Computed values

Within HSE06, the neutral point defect v_Te (site 2 of 2) in Ag₅BiTe₆ (#12) (36-atom supercell, elemental reference states) (remark: doubtful: it includes the strain energy of another functional's geometry) is found to have a defect formation energy of 0.04 eV.